DFT results

We ran DFT (r2SCAN) on Fe13Si2 in P-1 and found that its net spin moment is 2.2 μB per atom. We ran r2SCAN+rVV10 on ZrSr2Se4 in Pbam and found that its net spin moment is 0.0 μB per atom. We ran r2SCANh on LaO(O2) in Cmcm (remark: the magnetic order is undecided) and found that its net spin moment is 0.0 μB per atom. We ran DFT (r2SCAN) on ZnLa2O4 in P42/ncm and found that its net spin moment is 0.0 μB per atom.